DFT results

With optPBE-vdW, we obtain for the Ru_In defect (site 5 of 6) in In6Al2P5Sb3 in Pm (substitution level 1/12) a substitution energy of 1.42 eV.
Calculations on the Ge_Ga defect in MgPd2Ga in P6_3/mmc (substitution level 1/8) with AM05 (remark: doubtful: it includes the strain energy of another functional's geometry) yield a substitution energy of 0.21 eV.
With MACE-MPA-0+D3(BJ) (machine-learned potential), we obtain for the Cu_Zn defect (site 4 of 5) in Mg3Zn5S5Se3 in Pm (substitution level 1/10) a substitution energy of 1.46 eV.
With DFT-PBEsol, we obtain for the Zr_Ta defect in TaNb2Mo3 in Cmm2 (substitution level 1/4) a substitution energy of 0.60 eV.
With PET-OMat-S (machine-learned potential), we obtain for the Sb_Ti defect in Ti2AlC MAX phase (substitution level 1/16) a substitution energy of 4.42 eV.
With DFT-PBEsol, we obtain for the Sb_S defect in Pb4SSe3 in P-1 (substitution level 1/4) (remark: doubtful) a substitution energy of 1.89 eV.
Calculations on the Mn_Ti defect (site 1 of 2) in SrTi4O8 in R-3m (substitution level 1/8) with DFT-HSE06 (remark: doubtful: the cells may be in different spin or electronic states, so their differences needn't come from the stated change) yield a substitution energy of 0.93 eV.
Calculations on the Cl_S defect (site 1 of 2) in In8TeS2Se5 in P3m1 (substitution level 1/6) with HSE06+D3(BJ) (remark: doubtful: it includes the strain energy of another functional's geometry) yield a substitution energy of 1.12 eV.
Calculations on the S_Br defect in Cs2TaBrI5 in I4mm (substitution level 1/4) with DFT-PBEsol yield a substitution energy of 0.06 eV.
With mBEEF, we obtain for the Y_Pd defect in Pd2In3 in P-3m1 (substitution level 1/18) (remark: doubtful: it includes the strain energy of another functional's geometry) a substitution energy of 1.81 eV.
With DFT-r2SCAN, we obtain for the Ge_B defect (site 2 of 2) in AlB2P3 in P6_3mc (substitution level 1/16) a substitution energy of 1.72 eV.
Calculations on the Al_Zn defect in Cu2ZnSiSSe3 in Cm (substitution level 1/4) with DFT-HSE06 (remark: doubtful: it includes the strain energy of another functional's geometry) yield a substitution energy of 1.17 eV.